Computed values

According to HSE06 on r2SCAN+rVV10 geometries, an unsupported (100) nanosheet comprising 3 cationic layers of t-HfO2 (P42/nmc) (indexed with a = 3.6 Å, b = 3.6 Å, c = 5.2 Å, no adsorbates) (remark: not checked against measurements; the film left that phase as it relaxed, and what it became depends on the search; the k-mesh can miss a band edge) has an E_vac − E_VBM at the surface with the higher E_vac of 8.66 eV, an IP (surface with the lower vacuum level) of 8.12 eV, an electron affinity (EA) at the higher-vacuum-level face of 2.86 eV, a lower-vacuum-level-side electron affinity of 2.32 eV and a computed Eg (counting any surface states) of 5.80 eV.